| Crystal | Symmetry | System | expt. | Functional | Remark | Result |
|---|---|---|---|---|---|---|
| rutile hafnium dioxide | P42/mnm | +2% equibiaxial strain in (001), other strain components zero | unstrained HfO2 (phase not stated): smallest direct gap 5.9 eV | WC | - | calculated smallest direct gap 3.799 eV |
| TiTaIr2 | Pm | fixed ZrTaIr2 cell | - | WC | - | density of states N(E) averaged over approximately EF ± 0.2 eV 0.726 states/eV per atom; mean Fermi velocity ⟨vF⟩ 3.221 10⁵ m/s |
| InAu2Sb | Pm | - | - | HSE06 | - | calculated electronic band gap 0.00 eV |
| SnZnS2 | R-3m | - | - | MACE-MPA-0 (machine-learned potential) | - | VRH shear modulus G 12.60 GPa; E_Hill 35.63 GPa; single-crystal elastic constant C11 72.66 GPa; single-crystal elastic constant C12 65.03 GPa; single-crystal elastic constant C13 57.73 GPa; single-crystal elastic constant C33 125.2 GPa |
| TiPtAg | P4/nmm | - | - | r2SCAN+SOC | - | average volume per atom 16.3 Å3/atom |
| CsKIn2O2 | Cm | - | - | optB88-vdW | - | calculated smallest direct gap 1.465 eV |
| In2SnTeO8 | Cmmm | - | - | rev-vdW-DF2 | - | calculated electronic band gap 0.39 eV |
| Zn4HgTe5 | R3m | - | - | LDA | - | calculated smallest direct gap 0.643 eV |
| ordered Ba2Sb0.25P0.75 | Amm2 | - | - | HSE06 | doubtful | density of states N(E) averaged over approximately EF ± 0.4 eV 0.388 states/eV per atom |
| YInW2O8 | P-3m1 | - | - | HSE06 | - | calculated electronic band gap 5.21 eV |
| Sc2SbBi | P63/mmc | (0001) biaxial strain, ε = +0.5% | - | rSCAN | - | density of states N(E) averaged over approximately EF ± 0.2 eV 0.189 states/eV per atom |
| Fr2SnCl4 | I4/mmm | - | - | PBEsol | - | lowest optical phonon frequency at Γ (imaginary shown as negative) -28.52 cm-1; mean high-frequency relative permittivity 4.071; directionally averaged long-wavelength refractive index 2.018 |
| Hf3ZrO8 | P2/m | - | - | r2SCAN | - | ΔEf -3.85 eV per atom |
| Ni3AuSn2 | P6/mmm | - | - | HISS | - | calculated electronic band gap 0.00 eV |
| RbAg2RhF6 | R-3 | (11-20) biaxial strain, ε = -0.8% | - | SevenNet-l3i5 (machine-learned potential) | - | average volume per atom 17.4 Å3/atom |
| RhRu2Al3 | P4/mmm | - | - | PBEsol | - | ab-plane electron-phonon resistivity at room temperature 8.387 micro-ohm cm; c-axis ρe-ph at room temperature 10.19 micro-ohm cm; dimensionless electron–phonon coupling λel-ph 0.308; electron mean free path at room temperature 10.34 nm |
| La2PtGa | P4/mmm | - | - | PBEsol | - | lowest optical phonon frequency at Γ (imaginary shown as negative) 61.27 cm-1 |
| YZrF6 | Fm-3m | +0.5% uniaxial strain along [110] | - | r2SCAN | - | lowest optical phonon frequency at Γ (imaginary shown as negative) 50.10 cm-1 |
| LaCeIr2Ga6 | Amm2 | +2% equibiaxial strain in (001), other strain components zero | - | PBEsol | - | calculated electronic band gap 0.00 eV |
| CoRu7 | Fm-3m | - | - | PBEsol+SOC | - | density of states N(E) averaged over approximately EF ± 0.2 eV 0.993 states/eV per atom |
| silicon (Si) | Cmmm | - | - | r2SCAN | - | density of states N(E) averaged over approximately EF ± 0.4 eV 0.342 states/eV per atom; max. Γ phonon freq. (computed cell) 343.8 cm-1 |
| Ta4W | R-3m | -4.5% uniaxial strain along [11-20] | - | EAM (force field) | - | average volume per atom 17.3 Å3/atom |
| WNbGeSi3 | P4/mmm | - | - | r2SCAN | - | ab-plane electron-phonon resistivity at room temperature 13.46 micro-ohm cm; c-axis ρe-ph at room temperature 46.47 micro-ohm cm; dimensionless electron–phonon coupling λel-ph 0.200; electron mean free path at room temperature 13.57 nm |
| BeZnCd4S6 | Cm | - | - | MS0 | - | ΔEf -0.77 eV per atom |
| MgY2SiO6 | I4/m | - | - | HSE06 | doubtful | hole effective mass (harmonic mean over directions) 2.157 m₀ |
| GaAuBi2 | R3m | - | - | r2SCAN-L | - | calculated electronic band gap 0.00 eV |
| ordered Sn0.5Ge0.5Se2 | C2/m | +1.5% equibiaxial strain in (100), other strain components zero | - | BEEF-vdW | - | lowest optical phonon frequency at Γ (imaginary shown as negative) 65.07 cm-1 |
| Nb4B2SnS | P-6m2 | - | - | HSE12+SOC | - | density of states N(E) averaged over approximately EF ± 0.2 eV 0.280 states/eV per atom |
| Cu2CaSnSSe3 | Cm | - | - | PBE0+SOC | - | calculated electronic band gap 2.24 eV |
| VTi2SiC4 | P3m1 | - | - | HSE06 | - | average volume per atom 11.8 Å3/atom |
| Ba2CuAu | P63/mmc | [1-100] axis strained uniaxially by +1.5% | - | LDA | - | calculated electronic band gap 0.00 eV |
| FeBe3 | P4/mmm | - | - | PBEsol+DMFT | not the ground state | largest paramagnetic-state d-shell local moment at long times 0.776 μB; maximum instantaneous local moment of a d shell 1.671 μB; effective mass enhancement 2.322 |